Compound  Method  Remark  Energy of the defect at the boundary minus that of the same defect in bulk TiN [eV]
diffusion of the pair of substitutional Al and a vacancy on Ti sites along the Σ11 (113)[1-10] symmetric tilt grain boundary in rock-salt TiN  PBEsol  not checked against measurements; not relaxed in its magnetic state  -0.86